DFT results

compound  space group  system  functional  remark  surface energy per unit area [J/m2]
monoclinic V6C5  C2/m  (110) surface, 4.2 Å film  DFT-HSE06  doubtful: it includes the strain energy of another functional's geometry  3.16